Computed values

According to DFT-HSE06, tetragonal Cs2MoOF5 (I4mm) has a lattice parameter along the a axis of 6.588 Å, a c-axis lattice parameter of 9.250 Å, a ρ of 3.910 g/cc, an average nearest-neighbor distance ⟨d_NN⟩ of 2.182 Å, a minimum first-shell distance around Mo of 1.688 Å and a maximum first-shell Mo–neighbour separation r_max of 1.688 Å.
According to DFT-r2SCAN, tetragonal NbMo5Pt2 (P-4m2) has a lattice parameter along the a axis of 5.011 Å, a c-axis lattice parameter of 5.027 Å, a ρ of 12.67 g/cc and an average nearest-neighbor distance ⟨d_NN⟩ of 2.575 Å.
According to DFT-r2SCAN, tetragonal lanthanum orthotantalate (LaTaO4) (I41/a) has a lattice parameter along the a axis of 5.408 Å, a c-axis lattice parameter of 11.61 Å, a ρ of 7.510 g/cc and an average nearest-neighbor distance ⟨d_NN⟩ of 1.976 Å.
According to DFT-HSE06, ScGa2Al2N5 (R3m) (-0.5% biaxial strain in the (0001) plane) has a lattice parameter along the a axis of 3.173 Å, a c-axis lattice parameter of 39.46 Å, a ρ of 4.465 g/cc, an average nearest-neighbor distance ⟨d_NN⟩ of 1.928 Å, a minimum first-shell distance around N of 1.884 Å and a maximum first-shell N–neighbour separation r_max of 2.123 Å.
At the DFT-r2SCAN level, InAl2P2Sb (I-4m2) shows a lattice parameter along the a axis of 4.130 Å, a c-axis lattice parameter of 17.58 Å, a ρ of 3.905 g/cc, an average nearest-neighbor distance ⟨d_NN⟩ of 2.477 Å, a minimum first-shell distance around In of 2.561 Å and a maximum first-shell In–neighbour separation r_max of 2.561 Å.
According to DFT-HSE06, hexagonal Li2Ba2SbBi (P-6m2) has a lattice parameter along the a axis of 4.949 Å, a c-axis lattice parameter of 9.194 Å, a ρ of 5.274 g/cc and an average nearest-neighbor distance ⟨d_NN⟩ of 3.122 Å.
At the DFT-r2SCAN level, tetragonal AgAuGa2Se4 (I-4) shows a lattice parameter along the a axis of 5.960 Å, a c-axis lattice parameter of 11.12 Å, a ρ of 6.394 g/cc and an average nearest-neighbor distance ⟨d_NN⟩ of 2.477 Å.
According to DFT-r2SCAN, rhombohedral lead hafnium oxide (PbHfO3) (R3c) has a lattice parameter along the a axis of 5.842 Å, a c-axis lattice parameter of 14.46 Å, a ρ of 10.11 g/cc and an average nearest-neighbor distance ⟨d_NN⟩ of 2.124 Å.
According to DFT-r2SCAN, hexagonal GaAl2N3 (P63mc) (under an applied pressure of 4 GPa) has a lattice parameter along the a axis of 3.113 Å, a c-axis lattice parameter of 15.07 Å, a ρ of 4.351 g/cc, an average nearest-neighbor distance ⟨d_NN⟩ of 1.889 Å, a minimum first-shell distance around Al of 1.881 Å and a maximum first-shell Al–neighbour separation r_max of 1.888 Å.
According to DFT-HSE06, monoclinic B2Al2NP3 (C2) has a lattice parameter along the a axis of 10.11 Å, a b-axis length of 4.835 Å, a c-axis lattice parameter of 4.851 Å, a ρ of 2.865 g/cc, an average nearest-neighbor distance ⟨d_NN⟩ of 1.841 Å and a β (conventional cell) of 116.9 degrees.
According to DFT-HSE06, tetragonal Fr4Na4Te3Se (I4mm) ([110] axis strained uniaxially by +2%) has a lattice parameter along the a axis of 7.560 Å, a c-axis lattice parameter of 17.05 Å, a ρ of 4.928 g/cc, an average nearest-neighbor distance ⟨d_NN⟩ of 3.344 Å, a minimum first-shell distance around Te of 3.149 Å and a maximum first-shell Te–neighbour separation r_max of 3.224 Å.
According to DFT-r2SCAN, trigonal ordered Ga0.625In0.375N (P3m1) has a lattice parameter along the a axis of 3.312 Å, a c-axis lattice parameter of 21.75 Å, a ρ of 6.472 g/cc and an average nearest-neighbor distance ⟨d_NN⟩ of 1.985 Å.
At the DFT-r2SCAN level, rhombohedral CdSiBr6 (R-3) shows a lattice parameter along the a axis of 6.527 Å, a c-axis lattice parameter of 17.75 Å, a ρ of 4.717 g/cc and an average nearest-neighbor distance ⟨d_NN⟩ of 2.471 Å.
At the DFT-r2SCAN level, tetragonal V2Pt3Zn (P4/mmm) shows a lattice parameter along the a axis of 2.729 Å, a c-axis lattice parameter of 11.33 Å, a ρ of 14.81 g/cc, an average nearest-neighbor distance ⟨d_NN⟩ of 2.682 Å and a mean V–neighbor distance (12 nearest neighbors) of 2.705 Å.
At the DFT-PBEsol level, tetragonal Mn2GeSe4 (I-42m) shows a lattice parameter along the a axis of 5.512 Å, a c-axis lattice parameter of 10.99 Å, a ρ of 4.956 g/cc and an average nearest-neighbor distance ⟨d_NN⟩ of 2.410 Å. Experiment gives Mn2GeSe4 (orthorhombic) a density of 5.062 g/cm³ (X-ray density from lattice parameters).
According to DFT-r2SCAN, rhombohedral ordered Ge0.5Si2.5C (R3m) has a lattice parameter along the a axis of 3.446 Å, a c-axis lattice parameter of 35.22 Å, a ρ of 3.260 g/cc and an average nearest-neighbor distance ⟨d_NN⟩ of 2.071 Å.